Computed values

## Cs3NdCr3O12 in C2/c
r²SCAN results
average Bader volume of Cs: 36.5 Å^3
average Bader volume of Nd: 16.0 Å^3
average Bader volume of Cr: 7.2 Å^3
average Bader volume of O: 17.6 Å^3

## Y2FeIr4P3 in P-4m2
r²SCAN results
Drude plasma energy ħΩ_p: 2.34 eV
root-mean-square Fermi velocity: 3.98 ×10⁵ m/s
interconnect figure of merit ρλ: 38.5 ×10⁻¹⁶ Ω m²
plasma frequency along the direction where it is lowest: 0.69 eV
maximum Drude plasma frequency: 2.82 eV
ρ0λ along the best axis: 26.9 ×10⁻¹⁶ Ω m²

## ZrPdZn in Cmcm
r²SCAN results
ρ × λ (worst axis): 17.2 ×10⁻¹⁶ Ω m²

## LaTiSbO6 in P312
r²SCAN results
average Bader volume of La: 19.3 Å^3
average Bader volume of Ti: 6.8 Å^3
average Bader volume of Sb: 8.9 Å^3
average Bader volume of O: 14.6 Å^3

## In2SnI8 in C2/m
r2SCAN+rVV10 results
main component Vzz of the EFG tensor at In: -5.13 ×10²¹ V/m²
(Vxx − Vyy)/Vzz at the In site: 0.64
magnitude of the In quadrupole coupling constant: 95.8 MHz
highest In NQR frequency: 15.4 MHz
main component Vzz of the EFG tensor at Sn: 2.23 ×10²¹ V/m²
(Vxx − Vyy)/Vzz at the Sn site: 0.75

## Rb2Na2CmO4 in C2/m
r²SCAN results
CBM effective mass: 5.60 m_e

## MgSc6Te8 in Fm-3m
r2SCAN+rVV10 results
N(EF) including spin-orbit coupling: 0.41 per eV per atom

## YBi2NiO6 in R3
r2SCAN+U results
average Bader volume of Y: 12.5 Å^3
average Bader volume of Bi: 17.6 Å^3
average Bader volume of Ni: 9.4 Å^3
average Bader volume of O: 13.7 Å^3

## La3CoWO6S3 in P63/m
r²SCAN results
single-crystal elastic constant C11: 201 GPa
single-crystal elastic constant C12: 81.0 GPa
single-crystal elastic constant C13: 65.0 GPa
single-crystal elastic constant C33: 210 GPa
single-crystal elastic constant C44: 49.9 GPa

## ordered Y3IrTe1.5Se0.5 in C2/m
r2SCAN+rVV10 results
absorptive part ε2 of the interband dielectric function averaged from 800 to 2500 nm: 18

## Zr5IrCu4 in P4/mmm
r²SCAN results
incompressibility: 137 GPa

## C16H14Cl2N2O2 in P-1
r2SCAN+rVV10 shifted to the HSE06 gap results
refractive index at 589 nm in a direction 26° from the a axis: 1.56
n (λ = 589 nm, E at 27° to b): 2.02
refractive index n for 589 nm light polarised at 8° to the c axis: 2.73